Computed values

Al2 Mg2 S3 Te2 (P$\bar{3}$m1) (at T = 300 K) was studied in r²SCAN+rVV10, where its median speed (heat carriers along the best direction) equals 1.9 km/s and its median lifetime (heat carriers along the best direction) equals 12 ps. Ba1 C2 N2 S2 (C2/c) was studied in r2SCAN meta-GGA, where its highest polar longitudinal frequency equals 2130 cm-1.